DFT results

Calculations on BaYTe2F (No. 123) with r2SCAN+rVV10 yield a basal-plane hole effective mass of 0.68 m_e and a c-axis hole effective mass of 0.24 m_e.